Computed values

| formula | system | theory | remark | result |
|---|---|---|---|---|
| Al(CH3)3Cl* → Al(CH3)3* + Cl* on the Al-terminated NiAl(100) surface | - | optB88-vdW//rev-vdW-DF2 | this method puts whole depositions too far uphill; a bond is so stretched that an adsorbate may be little more than its pieces | energy change of the surface reaction, each species adsorbed on its own -0.20 eV |
| amorphous Ga2O3 | Ga atom (bonded to 5 O at 1.86 to 2.13 Å), defect-free, quenched sample 8 | LAK on r2SCAN geometries | such values missed their lab check; a learned potential made the glass | C_Q(⁷¹Ga) -19.0 MHz |
| bare Si0.5Ge0.5(100), with buckled dimers (p(2×2)) | one impact of a neutral 50 eV Ar atom, incident along the normal, on a line that passes 0.68 Å from Ge 4.4 Å below the top and 1.25 Å from Si 5.8 Å below the top, slab at 0 K, depths below the host's highest atom, negative above it | r2SCAN molecular dynamics | one trajectory, not a mean | potential energy change ΔV at 26.4 fs along the trajectory 6.32 eV; potential energy change ΔV at 31 fs along the trajectory 10.65 eV; potential energy change ΔV at 38.5 fs along the trajectory 32.65 eV; potential energy change ΔV at 75.8 fs along the trajectory 16.42 eV; potential energy change ΔV at 206.8 fs along the trajectory 20.39 eV; potential energy change ΔV at 332.8 fs along the trajectory 20.22 eV |
| bare Ir(111) surface | band of the antisymmetric C-H stretch of CH3 bonded to Al (2 modes per cell) at the reacting site before the step Cl* + AlMe2* → AlMe2Cl (earlier: AlMe2Cl monomer dissociates at its bond to Cl), 1.0 nm² cell | rev-vdW-DF2 | - | mean bond length ⟨r⟩ of the stretching bonds 1.103 Å |